Simulation summary

According to DFT-r2SCAN, SrIrZnGa$_{2}$ (P4/mmm) has a computed band gap of 0.0 eV.